First-principles data

| compound | symmetry | case | expt. | method | remark | result |
|---|---|---|---|---|---|---|
| monoclinic BiInS | C2/m | - | - | optB86b-vdW | - | net magnetic moment μ 0.00 μ_B/atom |
| monoclinic ordered LiMg0.25Zn2.75In5Te2Se9 | C2 | - | - | r2SCAN+rVV10 | - | formation energy from the elements -0.72 eV per atom |
| tetragonal Ga2Zr7N7 | P4/nmm | - | - | DFT-LDA | - | volumetric mass density 7.23 g/cc; ΔE vs. competing phases 81 meV/atom; density of states at the Fermi level 0.32 per eV per atom |
| (100)-oriented cubic Ni20Ga3B6 surface | Fm-3m | treated as non-magnetic | - | r2SCAN meta-GGA | - | work function Φ 4.75 eV |
| β-silicon triboride | - | H in an interstitial position | - | the study of a defect (r2SCAN, against HSE06's band edges) | - | ΔE_f of the defect at midgap under optimal growth conditions for its formation 1.42 eV |
| (0001)-oriented rhombohedral SrLaHf2N4 surface | R-3m | - | - | r2SCAN meta-GGA | - | E_surf 1.40 J/m² |
| TiGe6NbMoF24 | C2/c | - | - | r2SCAN+U+rVV10 | - | volumetric mass density 3.80 g/cc; ΔE vs. competing phases 28 meV/atom |
| (001)-oriented orthorhombic tantalum monoboride surface | Pnma | - | TaB (Cmcm): work function = 2.89 eV | r2SCAN meta-GGA | - | work function Φ 3.73 eV |
| defect chalcopyrite zinc aluminum telluride | - | - | density = 4.95 g/cm³ (defect chalcopyrite, structure uncertain) | r2SCAN meta-GGA | - | volumetric mass density 4.81 g/cc; ΔE vs. competing phases -15 meV/atom; E_coh 3.11 eV per atom |
| Hf20C16Sb8I | P-3m1 | - | - | r2SCAN+rVV10 | - | net magnetic moment μ 0.00 μ_B/atom |
| orthorhombic ordered Mg0.75Cd0.25O | Cmmm | - | - | r2SCAN meta-GGA | - | formation energy from the elements -2.48 eV per atom |
| (106)-oriented orthorhombic LaTi3NbN5 surface | Pmmn | - | - | r2SCAN meta-GGA | - | work function Φ 2.39 eV |
| monoclinic ScTi4N4 | C2/m | - | - | r2SCAN meta-GGA | - | volumetric mass density 4.94 g/cc; ΔE vs. competing phases 24 meV/atom; E_coh 6.49 eV per atom; density of states at the Fermi level 0.43 per eV per atom |
| orthorhombic indium | Cmcm | - | In (I4/mmm): mean surface energy = 0.674 J/m² (high temperature, near melting point) | r2SCAN+rVV10 | with most of the surface rearranged | Wulff-averaged surface energy 0.59 J/m²; flatness of the Wulff construction 1.04; elongation of the Wulff shape 1.01; degree of sphericity of the equilibrium crystal habit 0.97; 5 nm particle formation energy 0.127 eV per atom |
| tetragonal RbLiCN2 | P4/nmm | - | - | HSE06 hybrid DFT | - | computed band-gap energy 4.45 eV |
| (20-1)-oriented monoclinic ZnAl16Sn7O32 surface | Pm | - | - | r2SCAN meta-GGA | may be polar | E_surf 1.18 J/m² |
| NaYSiO4 | Pnma | - | - | r2SCAN meta-GGA | - | net magnetic moment μ 0.00 μ_B/atom |
| trigonal ordered Mg4.5Hg0.5Al2Se8 | P-3m1 | - | - | r2SCAN meta-GGA | - | volumetric mass density 4.39 g/cc; ΔE vs. competing phases 43 meV/atom; E_coh 3.57 eV per atom |
| rhombohedral Sr15GeO16 | R3m | - | - | r2SCAN meta-GGA | - | shear modulus 51 GPa; Young's modulus E 127 GPa |
| orthorhombic CsBiWO6 | Pnma | - | - | r2SCAN meta-GGA | - | bulk modulus 95 GPa |
| YBiO4 | I41/a | - | - | HSE06+D3 | - | net magnetic moment μ 0.00 μ_B/atom |
| tetragonal Sc3RuCl4 | I4/m | - | - | r2SCAN+rVV10 | - | formation energy from the elements -1.85 eV per atom |
| orthorhombic ordered ZnSe0.5S0.5 | Pna21 | - | - | HSE06 hybrid DFT | - | computed smallest direct band-gap energy E_g,dir 2.92 eV; computed E_gap with SO coupling 2.83 eV |
| (211)-oriented tetragonal KPb14MoS16 surface | I4/mmm | - | - | r2SCAN+rVV10 | - | E_surf 0.48 J/m² |
| (112)-oriented tetragonal ZrGaAlGe surface | I-4m2 | - | - | r2SCAN meta-GGA | - | work function Φ 4.34 eV |
| orthorhombic Mg(NH2)F | Pmm2 | - | - | r2SCAN meta-GGA | - | cell volume per atom 9.9 Å³ per atom |
| (100)-oriented orthorhombic Re3B4 surface | Cmcm | - | - | r2SCAN meta-GGA | - | work function Φ 4.84 eV |
| monoclinic Na2ZrSnTe4 | P2/c | - | - | r2SCAN+rVV10 | - | net magnetic moment μ 0.00 μ_B/atom |
| (071)-oriented orthorhombic Fe2Ga5N7 surface | Imm2 | - | - | r2SCAN meta-GGA | may be polar | E_surf 2.16 J/m² |
| Ca7BeMn8Te8O48 | P1 | (001) surface | - | r2SCAN+U | may be polar | E_surf 1.07 J/m² |
| W3Se4 | R-3 | - | - | r2SCAN+rVV10 | - | cell volume per atom 21.3 Å³ per atom |
| cubic Ti8IrPt7Ge8 | F-43m | - | - | r2SCAN, for its lowest face | - | specific surface energy 1.75 J/m²; work function Φ 4.44 eV |